Simulation summary

When IrPTe (space group Pmn21, #31) is calculated with HSE (remark: doubtful: it includes the strain energy of another functional's geometry), the formation energy from the elements is -0.7 eV/atom. We ran WC on a Pd2Sn3(0001) slab (space group P63/mmc, #194) (6.5-Å-thick slab) (remark: doubtful: it includes the strain energy of another functional's geometry) and found that its surface energy σ is 0.9 J m-2. We ran rMS-RPBEl on Br substituting for O (site 1 of 6) in Bi2S3O12 (space group C2/c) (1 in 24) and found that its total spin moment per cell is 1 μB and its maximum atom-resolved spin moment is 0.336 μB. When the (11-20) surface of Ni3GeSi (space group P-6m2) (5.7 Å film) is calculated with r²SCAN, the average nearest-neighbor distance is 2.321 Å, the slab thickness d between the centres of the outermost atoms is 3.993 Å and the minimum interatomic distance is 2.175 Å.